Calculated properties

We ran r²SCAN on elpasolite Rb2NaScF6 and found that its first-neighbor distance r(Sc–F) is 2.02 Å, its first-neighbor distance r(Na–F) is 2.27 Å and its first-neighbor distance r(Rb–F) is 3.03 Å.
When KMgAlBr6 [P-31c] is calculated with r²SCAN+rVV10, the first-neighbor distance r(Al–Br) is 2.51 Å, the first-neighbor distance r(Mg–Br) is 2.66 Å and the first-neighbor distance r(K–Br) is 3.21 Å.